Calculated properties

substitution step from [TaO(OH)4(H2O)]⁻ to [TaO(H3SiO4)(OH)3(H2O)]⁻ in water (H4SiO4 consumed, H2O released), ligand, in any protonation state: silicate by ωB97M-V/SMD//B3LYP-D4 with 12 explicit outer waters (remark: not checked against measurements, and ωB97M-V/SMD's mean absolute error on binding constants is 1.8 log units) -> log10 of the equilibrium constant at 25 °C 3.9, standard Gibbs energy of reaction at 25 °C -22.1 kJ/mol
amorphous phase of In-Ga-Zn-O with 3:2:1 cation stoichiometry, O atom (bonded to 1 In and 2 Ga at 1.85 to 2.12 Å), sample 2, generated by quenching, no defect introduced by HSE06 on r²SCAN geometries (remark: such values missed their lab check; a learned potential made the glass) -> quadrupole coupling C_Q of ¹⁷O 4.88 MHz
bare Ru(0001), surface Ru atom (bonded to 9 Ru, and to 2 C and Ru of the adsorbate; 0.2 Å above the adsorbate-free surface's top heavy atom) beside reacted tricarbonyl(2,3-dimethylbutadiene)ruthenium (split into C8H10O2Ru (on Ru) and CO (on Ru)), coverage 0.99 per nm² by r²SCAN ΔSCF on r²SCAN+rVV10 geometries (remark: its lab check passed, but had no case like this; other products may be lower) -> core-level Ru 3d5/2 binding energy (from the Fermi level, calibrated to one measured line) 279.81 eV, core-level Ru 3d5/2 binding-energy shift (relative to the substrate's own line) -0.18 eV, initial-state part of the Ru 3d5/2 shift (relative to the substrate's own line) -0.18 eV, final-state (screening) part of the Ru 3d5/2 shift (relative to the substrate's own line) 0.00 eV
beta-Si3N4, Ta interstitial, charge 0, spin 1/2, about S6 symmetry, nucleus: Si with 4 N at 1.72 to 1.74 Å, 4.55 Å from the atom with the most spin, mean of 6 alike by PBEsol on HSE06 geometries (remark: the isotropic part lacks core polarization) -> isotropic ²⁹Si hyperfine coupling a 0.62 MHz, axial ²⁹Si hyperfine coupling b (A∥ = a + 2b) -0.18 MHz
the reaction H2O* + O* → 2 OH* on Rh(211) by rev-vdW-DF2 (remark: this method missed its lab check; the barrier may be too low, as DFT didn't follow the whole path; a lower minimum lies just before the saddle) -> activation barrier from the separately adsorbed reactants 0.07 eV
appearance of Cl⁺ from gaseous VOCl under electron impact (co-products: VO + 2 e⁻) by PBE0-D3(BJ)//ωB97X-D3(BJ) (remark: not checked against measurements) -> thermochemical threshold energy at 0 K 17.27 eV
SiCl3 on the (111) surface of copper by RPBE//rev-vdW-DF2 (remark: the same calculation in rev-vdW-DF2 missed its lab check) -> formation energy (against HCl(g), SiH4(g) and H2(g)) -1.96 eV
wurtzite ZnO (space group P63mc, No. 186), Ni on the Zn site, charge +1, spin 3/2, about C3v symmetry, nucleus: O with 1 Ni at 1.87 Å and 3 Zn at 2.03 Å, 1.87 Å from the atom with the most spin, mean of 4 alike by HSE06 hybrid DFT -> net p spin on the atom (in its PAW sphere) 0.169 electrons
gas-phase oxidative addition Ir(acac)(CO)2 + N2H4 → Ir(acac)(NH2)2(CO)2, acac: acetylacetonate by ωB97M-V//ωB97X-D3(BJ) (remark: spin-contaminated) -> Eckart tunneling factor at the highest transition state (100 °C) 1.3, Eckart tunneling factor at the highest transition state (200 °C) 1.2, Eckart tunneling factor at the highest transition state (300 °C) 1.1, Eckart tunneling factor at the highest transition state (400 °C) 1.1
In2O3 in the amorphous phase, O atom (bonded to 4 In; 3.13 Å from the defect) at interstitial H (charge -1; as a hydroxyl; nearest metals In at 2.6 Å, In at 2.6 Å, In at 2.8 Å, In at 2.9 Å and In at 3.0 Å) by r2SCAN meta-GGA (remark: not checked against measurements; a learned potential made the glass; it may ionize in a larger cell; metals trap two of the electrons, and in HSE06 such forms are almost never as stable as charge +1; includes a lasting rearrangement of the glass; without the cell's charged background, about 0.2 eV higher per unit of positive charge; with the core hole its sign may differ) -> initial-state O 1s binding-energy shift (relative to its element's mean in the defect-free film) 0.62 eV, initial-state O 1s binding-energy shift (relative to the same atom without the defect) -0.18 eV
H-terminated Si(100)-(2×1) (one H per dimer atom), Si atom (in H2ISi; bonded to 2 H and I, and to Si of the surface) of the adsorbed product of the step Si-H* + SiH2I2 → Si-SiH2I* + HI, surface coverage 0.85 nm⁻² by r²SCAN+rVV10 (remark: the product may have lower forms) -> bond length Si-H 1.48 Å, bond length Si-I 2.46 Å, bond length Si-Si (to the surface) 2.34 Å, height above the adsorbate-free surface's top heavy atom 2.3 Å
gas-phase dissociative ionization e⁻ + TaF5(NCMe) → TaF4(NCMe) + F⁺ + 2 e⁻, NCMe: acetonitrile by r²SCAN-D4//ωB97X-D3(BJ) (remark: not checked against measurements) -> thermochemical threshold energy at 0 K 23.83 eV